| Crystal | Symmetry | Case | Method | Remark | Formation energy [eV] |
|---|---|---|---|---|---|
| Al1 Ir2 Ti1 Y1 | I-4m2, no. 119 | neutral Y vacancy (V_Y), 25-atom host supercell, chemical potentials taken from the elemental phases | hybrid DFT (HSE06) | doubtful: it includes the strain energy of another functional's geometry | 4.4 |
| Al5 Cu7 Zr1 | C2, no. 5 | neutral Cu vacancy (V_Cu) (site 1 of 3), 26-atom host supercell, chemical potentials taken from the elemental phases | hybrid DFT (HSE06) | doubtful: it includes the strain energy of another functional's geometry | 1.6 |